Simulation summary

Formula	Symmetry	Case	Theory	Result
ScInN2	R3m	Si substituting for N (site 1 of 8), 1 in 24	r²SCAN	lattice constant a 3.278 Å; lattice constant c 63.64 Å; mean distance from the doped site to its 6 nearest neighbours 2.501 Å; change in volume per atom 2.910 %
monoclinic TiBa₂O₄	-	bromine-on-oxygen substitution (BrO) (site 1 of 4), sublattice concentration 1/16	HSE06	lattice constant a 6.300 Å; lattice constant b 7.727 Å; lattice constant c 12.48 Å; mean distance from the doped site to its nearest neighbour 2.663 Å; change in volume per atom 6.192 %